Computed values

At the r2SCAN level, cubic cadmium sulfide in F4̄3m, no. 216 (uniaxial strain ∥ [001]: +1%) shows an E(ε) − E(0) of 0.201 meV/atom and a uniaxial stress (+ tensile, − compressive) of 0.274 GPa.
According to r2SCAN, CaO2 in Immm (-2.25% biaxial strain in the (100) plane) has an E(ε) − E(0) of 7.514 meV/atom and an average in-plane stress (tensile positive) of -4.155 GPa.
At the MACE-MPA-0 (machine-learned potential) level, TaPt in Pmma (+2% uniaxial strain along [001]) shows an E(ε) − E(0) of 5.955 meV/atom and a uniaxial stress (+ tensile, − compressive) of 5.700 GPa.
According to SevenNet-0 (machine-learned potential), CuF₆LiSr in P312, no. 149 (uniaxial strain ∥ [11̄00]: +2.25%, transverse dimensions constant) has an E(ε) − E(0) of 1.479 meV/atom and a uniaxial stress (+ tensile, − compressive) of 1.477 GPa.
At the SevenNet-0+D3(BJ) (machine-learned potential) level, HfS₄Zr in P2/m, no. 10 (uniaxial strain ∥ [010]: -3%) shows an E(ε) − E(0) of 6.933 meV/atom and a uniaxial stress (+ tensile, − compressive) of -3.452 GPa.
At the N12 level, cubic gallium antimonide (sheared by +2.4% between the [001] and [110] axes) shows an E(ε) − E(0) of 1.911 meV/atom and a σ_shear of 0.930 GPa.
At the PBEsol level, CoO₂Se₂Sr₂Zn in P3m1, no. 156 (uniaxial strain ∥ [112̄0]: -0.5%) (remark: not the ground state) shows an E(ε) − E(0) of 0.110 meV/atom and a uniaxial stress (+ tensile, − compressive) of -0.356 GPa.
According to PET-OMat-S+D3(BJ) (machine-learned potential), tetradymite-type Bi₂SeTe₂ (uniaxial strain ∥ [11̄00]: -1.5%) has an E(ε) − E(0) of 1.039 meV/atom and a uniaxial stress (+ tensile, − compressive) of -0.641 GPa.
According to LDA, As₂Cd₂PSbSi₂ in C2, no. 5 (uniaxial strain ∥ [010]: +2%) has an E(ε) − E(0) of 1.920 meV/atom and a uniaxial stress (+ tensile, − compressive) of 1.335 GPa.
According to optB88-vdW, RhVZn in P4/nmm, no. 129 (biaxial ε∥ = -2%, (001) plane) has an E(ε) − E(0) of 7.669 meV/atom and an average in-plane stress (tensile positive) of -4.489 GPa.
According to r2SCAN, Br₆Cs₂HgSn in R3̄, no. 148 ((0001) in-plane biaxial strain of +3.6%, no out-of-plane cell relaxation) has an E(ε) − E(0) of 15.06 meV/atom and an average in-plane stress (tensile positive) of 1.673 GPa.
At the r2SCAN level, F₆SrZn₂ in C2/m, no. 12 (biaxial ε∥ = -1.2%, (001) plane) shows an E(ε) − E(0) of 1.236 meV/atom and an average in-plane stress (tensile positive) of -1.133 GPa.
At the PET-OMAD-S (machine-learned potential) level, Al₃InN₆Sc₂ in P3̄m1, no. 164 ((0001) in-plane biaxial strain of +1.6%, no out-of-plane cell relaxation) shows an E(ε) − E(0) of 8.879 meV/atom and an average in-plane stress (tensile positive) of 8.641 GPa.
At the LDA level, orthorhombic cesium lead bromide (uniaxial strain ∥ [001]: +1.6%, transverse dimensions constant) shows an E(ε) − E(0) of 0.912 meV/atom and a uniaxial stress (+ tensile, − compressive) of 0.516 GPa.
According to LDA, rhombohedral barium bismuthate (biaxial ε∥ = +0.75%, (112̄0) plane) (remark: doubtful: the cells may differ in a second way, such as a distortion that only some of them made, so their differences needn't come from the stated change) has an E(ε) − E(0) of -3.441 meV/atom.
According to r2SCAN, β-silicon nitride (sheared by +2.25% between the [0001] and [112̄0] axes) has an E(ε) − E(0) of 1.797 meV/atom and a σ_shear of 2.460 GPa.
According to MACE-MPA-0 (machine-learned potential), AgAlS2 in R-3m (-1.2% uniaxial strain along [1-100]) has an E(ε) − E(0) of 0.652 meV/atom and a uniaxial stress (+ tensile, − compressive) of -0.845 GPa.
According to PET-OMAD-S (machine-learned potential), SrIrGe2 in R-3m (+2.25% biaxial strain in the (0001) plane, other dimensions held) has an E(ε) − E(0) of 16.06 meV/atom and an average in-plane stress (tensile positive) of 5.265 GPa.
According to PET-MAD-S 1.6 (machine-learned potential), MgCdTeS in Pm (+1.8% shear strain between [001] and [010]) has an E(ε) − E(0) of 0.263 meV/atom and a σ_shear of 0.176 GPa.
According to r2SCAN+D3(BJ), AlAs₂Ga in P3m1, no. 156 ((0001) in-plane biaxial strain of +1.5%, no out-of-plane cell relaxation) has an E(ε) − E(0) of 5.964 meV/atom and an average in-plane stress (tensile positive) of 2.719 GPa.
At the PBEsol level, Cd₂MgS₂Se in I4̄m2, no. 119 (biaxial ε∥ = +2.4%, (001) plane) shows an E(ε) − E(0) of 3.626 meV/atom and an average in-plane stress (tensile positive) of 0.982 GPa.
According to OFR2, MgZn3S4 in P-43m (-1.5% biaxial strain in the (001) plane) has an E(ε) − E(0) of 2.100 meV/atom and an average in-plane stress (tensile positive) of -1.440 GPa.
At the MACE-MPA-0 (machine-learned potential) level, CdMgS₅Zn₃ in R3m, no. 160 (uniaxial strain ∥ [11̄00]: -2%) shows an E(ε) − E(0) of 1.844 meV/atom and a uniaxial stress (+ tensile, − compressive) of -1.322 GPa.
According to r2SCAN, Hg₂SSe₄TeZn₄ in C2, no. 5 (sheared by +2.4% between the [100] and [010] axes) has an E(ε) − E(0) of 1.404 meV/atom and a σ_shear of 0.745 GPa.